Calculated properties

PBE0-D3(BJ)/SMD//B3LYP-D4 with no outer waters run on aqueous-phase conversion of [Ga(H₂O)₆]³⁺ to [GaF(H₂O)₅]²⁺ by coordination of F⁻ and loss of H₂O (remark: the same calculation in ωB97M-V/SMD missed its lab check; the method's mean absolute error on like measurements is 8.8 log units) finished: binding constant expressed as log10 K at 25 °C = 23.5
r²SCAN run on wurtzite GaN (P63mc), As on N's site finished: nearest-neighbour distance d_NN of As (neighbour: Ga), charge +2 = 2.27 Å, off-center distance of the As dopant, charge state +2 = 0.10 Å, nearest-neighbour distance d_NN of As (neighbour: Ga), charge +1 = 2.26 Å, off-center distance of the As dopant, charge state +1 = 0.08 Å, nearest-neighbour distance d_NN of As (neighbour: Ga), charge 0 = 2.23 Å, off-center distance of the As dopant, charge state 0 = 0.04 Å
transition-state theory on r2SCAN+rVV10 run on clean ruthenium (0001) surface, reaction Hf(NMe2)4 → C8H23HfN4* + H* (by C-H scission; Hf(NMe2)4 = tetrakis(dimethylamido)hafnium) at a full inhibitor layer of 1,3-dimethylimidazol-2-ylidene (bound by IMe → C5H7N2* + ½ H2; 3.8 per nm²), less one molecule per cell,, at a gas pressure of 10 Pa, in a 1.57 nm² simulation cell (remark: not checked against measurements; assumes that the H is carried off; with estimated vibrations) finished: common logarithm of the net per-site reaction rate in s⁻¹ at 150 °C, competition from other reactions ignored = -7.8, common logarithm of the net per-site reaction rate in s⁻¹ at 250 °C, competition from other reactions ignored = -7.6, common logarithm of the net per-site reaction rate in s⁻¹ at 350 °C, competition from other reactions ignored = -7.4
optB88-vdW//rev-vdW-DF2 run on the reaction Ta(NH3)Cl3* → Ta(NH2)Cl3* + H* on N-terminated ε-TaN(10-11) (remark: this method puts whole depositions too far uphill) finished: ΔE_r (each adsorbed species calculated separately) = -1.28 eV
harmonic transition-state theory on rev-vdW-DF2 run on reaction Sc(N(CH3)2)3* + H* → Sc(N(CH3)2)2* + HN(CH3)2* on Al/Sc-terminated Al3Sc(111) (remark: this method missed its lab check on barriers; the saddle is only one stage's, and another may be higher; DFT didn't follow the whole path) finished: log10 k_fwd (s⁻¹ per site, unit coverages) at 200 °C = 3.2, log10 k_fwd (s⁻¹ per site, unit coverages) at 300 °C = 5.1, log10 k_fwd (s⁻¹ per site, unit coverages) at 400 °C = 6.4, log10 of the reverse rate constant in s⁻¹ at 300 °C, per site at unit coverages = 8.1
ωB97M-V without VV10//ωB97X-D3(BJ) run on gaseous ZnMe, name: methylzinc (remark: not checked against measurements) finished: static isotropic electronic polarizability α_iso = 8.33 Å3
rev-vdW-DF2 run on solid W(C5Me5)(CF3)(CO)3 (CF3 has SMILES F[C-](F)F), molecular crystal, space group Pna21, 4 formula units per primitive cell finished: density = 2.120 g/cm3, shortest of the three unit-cell edge lengths = 9.058 Å, middle lattice constant = 9.739 Å, largest lattice constant = 16.766 Å
RPBE//rev-vdW-DF2 run on the reaction Ir(CH3NC(CH2)NCH3)(CO)2* → Ir(CO)2* + CH3NC(CH2)NCH3* on Si-terminated IrSi(011) (axes b < a < c) finished: reaction barrier measured from the adsorbed reactant = 0.33 eV